Crystal & Symmetry & Case & Method & Remark & Result & experiment \\
\hline
CrSi & P213 & (001) surface, 11.4 Å film & DFT (PBE) & doubtful & work function 4.4 eV & CrSi (P213): work function = 3.47 eV (298 K) \\
ZnBa3P2S (110) surface & P4/mmm & 13.2 Å thick layer & HSE06@PBE & - & theoretical band gap 1.1 eV & - \\
In2AlP3 & P1 & - & DFT (PBEsol) & - & lattice constant a 4.057 Å; lattice constant b 7.029 Å; lattice constant c 10.72 Å; density 4.100 g/cm³; mean distance to the nearest neighbour 2.439 Å; mean distance from Al to its 4 nearest neighbours 2.392 Å & - \\
MoWSe4 & C2/m & ultrathin sheet, 1-layer & PBE+D3(BJ) & - & cleavage energy 0.6 J/m2 & - \\
W2AlGaB2 & C2 & Pb substituting for Al, 1 in 5 & r2SCAN meta-GGA & - & lattice constant a 3.241 Å; lattice constant b 13.97 Å; lattice constant c 3.149 Å; mean distance from the doped site to its nearest neighbour 2.551 Å; change in volume per atom 3.007 % & - \\
Al4CuIr & I422 & copper-site nickel, 1-in-4 replacement & BLYP & - & density of states within about 0.4 eV of the Fermi level 0.425 states/eV per atom & - \\
CuNi (11-20) surface & P-6m2 & 4.9 Å thick layer & DFT (PBEsol) & - & density of states within about 0.2 eV of the Fermi level 1.314 states/eV per atom; spin polarisation near the Fermi level -61.46 %; largest spin moment on one atom 0.511 μB & - \\
NiCoFe (11-20) surface & P3m1 & 6.1 Å thick layer & DFT (PBE) & - & density of states within about 0.2 eV of the Fermi level 1.188 states/eV per atom; spin polarisation near the Fermi level -71.51 %; largest spin moment on one atom 2.905 μB & - \\
rock-salt MgSe & Fm-3m & - & HSE06 hybrid DFT & - & theoretical band gap 2.6 eV & MgSe (zinc blende, F-43m): band gap = 4.05 eV (300 K) \\
Cu7InO4 & C2/m & neutral indium interstitial, supercell size: 36 atoms & r2SCAN meta-GGA & - & largest shift of a host atom 2.454 Å & - \\
wurtzite CdSe & P63mc & (10-10) surface, 7.6 Å film & r2SCAN meta-GGA & - & theoretical smallest direct gap 1.741 eV & bulk CdSe (hexagonal, P63mc): band gap = 1.74 eV \\
AcBa3 & P63/mmc & neutral barium vacancy defect, 24-site supercell, μ_Ba at the Ba-rich limit & DFT (PBEsol) & - & defect formation energy 1.3 eV & - \\
B4PN3 & - & ultrathin sheet & DFT (PBE) & - & ionization energy 5.2 eV & - \\
WMoGe2Si2 & C2/m & - & DFT (PBE) & - & volume 15 Å³/atom & - \\
AlGa4As4Sb (010) surface & Cm & 8.1 Å thick layer & r2SCAN+rVV10 & doubtful: it includes the strain energy of another functional's geometry & surface energy 0.8 J/m2 & - \\
Al2GaScN4 & Pm & gallium-site cadmium, 1-in-4 replacement & r2SCAN meta-GGA & - & lattice constant a 5.241 Å; lattice constant b 3.238 Å; lattice constant c 5.600 Å; mean distance from the doped site to its 4 nearest neighbours 2.180 Å; change in volume per atom 2.393 % & - \\